DFT results

Formula; Symmetry; System; Method; Remark; Maximum zone-center phonon frequency (no LO-TO splitting) [cm-1]; experiment
MgGaSe2I; P2/m; -; PET-OMat-S+D3(BJ) (machine-learned potential); without LO-TO splitting; 294; -
B2NP; P3m1; biaxial ε_∥ = +2%, (11-20) plane; PBE; without LO-TO splitting; 903; -
α-LiFeO2-type LiInO2; -; [001] axis strained uniaxially by -2%; PET-OMAD-S (machine-learned potential); without LO-TO splitting; 547; -
rock-salt HfN; Fm-3m; -; PBE; without LO-TO splitting; 486; -
RhPt2Te6; C2/m; -; PET-OMAD-S (machine-learned potential); without LO-TO splitting; 208; -
Cd3S2Te; P3m1; -; CHGNet 0.3.0 (machine-learned potential); without LO-TO splitting; 234; -
GaVO4; Cmmm; -; MACE-MPA-0 (machine-learned potential); without LO-TO splitting; 736; -
GeI2; -; sheet; r²SCAN; without LO-TO splitting; 188; -
Ba2HfO4; I4/mmm; -; PBE; without LO-TO splitting; 523; -
WO2; P63/mmc; -; optB88-vdW; without LO-TO splitting; 726; -
SmTiO2S; P4/mmm; -; MACE-MPA-0 (machine-learned potential); without LO-TO splitting; 419; -
ZrGeSi4N8; R3m; -; PET-MAD-S 1.6 (machine-learned potential); without LO-TO splitting; 941; -
Ga3AlN2P2; Cmm2; -; PBEsol; without LO-TO splitting; 550; -
AgF; Pm-3m; +2% biaxial strain in the (001) plane; PET-OMat-S (machine-learned potential); without LO-TO splitting; 113; unstrained AgF (Fm-3m): zone-centre TO phonon = 176 cm⁻¹ (low temperature)
CsKBr2; P-3m1; -; PET-OMat-S (machine-learned potential); without LO-TO splitting; 116; -
Ti3Nb3SnSb; R3; -; PET-OMat-S (machine-learned potential); without LO-TO splitting; 250; -